Simulation summary

Compound	Symmetry	Case	Functional	Substitution energy [eV]
TaZn7	Fm-3m	point defect Hg_Zn (next to 12 Zn), 1 out of 28	r2SCAN	0.5
V5S4	I4/m	point defect Cl_S, 1 out of 12	r2SCAN	1.7
AuAg2In	I-4m2	point defect Cd_In, 1 out of 8	r2SCAN	-0.1
Ag2CdSnS2Se2	Fmm2	As substituting for S, 1 in 8	SevenNet-0 (machine-learned potential)	0.9